Computed values

Q: What does PBE0-D3(BJ)/SMD//B3LYP-D4 give for the aqueous scission of the indium–oxygen bond in In(OH)F(H$_{2}$O)-OIn(OH)$_{2}$(H$_{2}$O) (a molecular model for In$_{2}$O$_{3}$) by HF in the presence of H$_{3}$O⁺ (with 3 extra waters treated explicitly, 1 mol L⁻¹ preassembled etchant, metal first coordinates the incoming group) (remark: this method missed its lab check; a structure keeps a stray imaginary mode; includes the metal's uptake of water; the metal may hold too few waters; forms with a further bridge, which can be much lower, were left out)?
A: The ΔG of TS2 relative to the separated reactants (In–O formation and In–O cleavage, 25 °C) is -72.4 kJ mol⁻¹.

Q: What does r²SCAN ΔSCF on HSE06 geometries give for a Hf atom (bonded to 6 O at 1.91 to 2.20 Å; 6.0 Å from the defect's centre; 1.7 Å into the monoclinic HfO2 from the interface) at interstitial H (charge -1; 4.2 Å into the monoclinic HfO2 from the interface) in a stack of monoclinic HfO$_{2}$(001) slab supported on non-crystalline SiO$_{2}$ (remark: atoms' shifts narrowly missed their lab check; one small model of the interface; the frozen core made Hf's shifts 21% too large in test molecules)?
A: The Hf 4f binding energy shift with respect to the same atom without the defect is -0.14 eV.

Q: What does hybrid DFT (HSE06) give for an O vacancy with 2 N in place of 2 O beside it near the interface of amorphous Al2O3 on amorphous SiO2 (0.6 Å into the amorphous Al2O3 from interface 1) (remark: one site in one model; the glass itself may hold the carrier; includes a wider rearrangement of the stack; this method missed its lab check)?
A: The (-1/-2) charge transition level above the a-Al$_{2}$O$_{3}$ VBM is 5.18 eV.

Q: What does LC-ωPBE-D3(BJ)/SMD//B3LYP-D4 give for Ge–Si bond cleavage in Ge(SiH$_{3}$)(OH)F-SiH$_{3}$ (a cluster model of SiGe) by HF$_{2}$⁻ in aqueous solution (extra explicit waters: 3, etchant: 1 M, mechanism: associative) (remark: this method missed its lab check; ωB97M-V's barriers for Ge and SiGe are far above those from measured etch rates)?
A: The overall free-energy barrier ΔG‡ (25 °C, largest climb from the reactants or any earlier minimum) is 157.6 kJ mol⁻¹ and the log10(k$_{Eyring}$/s⁻¹) per bond at 25 °C with 1 mol/L etchant is -14.8.

Task: estimate the rev-vdW-DF2 result for WCl$_{5}$ on the bare palladium (111) surface (associative (non-dissociative) adsorption at 0.95 nm⁻²).
Answer: shortest bond from adsorbate W to surface Pd 2.63 Å

Q: What does DD-PBE0 on HSE06 geometries give for Rh$_{\mathrm{Si}}$ in 4H-SiC (4H polytype, charge 0, spin 1/2, on the hexagonal site of Si, about Cs symmetry, nucleus: Si with 4 C at 1.86 to 1.88 Å, 3.12 Å from the atom with the most spin)?
A: The atomic spin population (Voronoi partitioning) is 0.026 electrons.

Q: What does r²SCAN+rVV10 give for the reaction Zn-O + HCl → Zn-Cl + H-O of one molecule with one Zn-O bond in Zn$_{2}$SiO$_{4}$ glass (for one 3.36 Å bond chosen for a low-energy transition state, attacked Zn bonded to 3 O, leaving O bonded to 1 Si and 2 Zn at 64°, 113° and 139° to that bond) (remark: this method missed its lab check on reaction energies; a learned potential made the glass; other bonds change too; the search is unsure in glasses with a metal; the molecule falls apart with no barrier; the attacked bond doesn't fully break; counted from a lower form of the glass)?
A: The ΔG$_{r}$ (T = 25 °C, p$_{i}$ = 1 bar for every gas) is -1.45 eV, the ΔG$_{r}$ (T = 400 °C, p$_{i}$ = 1 bar for every gas) is -0.84 eV and the ΔG$_{r}$ (T = 900 °C, p$_{i}$ = 1 bar for every gas) is -0.06 eV.

Task: estimate the DFT (r2SCAN) result for an O atom (bonded to 3 Ga; 3.50 Å from the defect) at an O vacancy (charge +2; the missing O was bonded to 2 In and 2 Ga; nearest metals Ga at 1.7 Å, Ga at 2.2 Å, In at 2.5 Å, In at 2.9 Å and Ga at 3.1 Å) in amorphous In-Ga-O with In:Ga = 1:5 (remark: such values missed their lab check; a learned potential made the glass; includes a lasting rearrangement of the glass).
Answer: electric quadrupole coupling constant C_Q of the O-17 nucleus 4.68 MHz and quadrupole asymmetry parameter η 0.80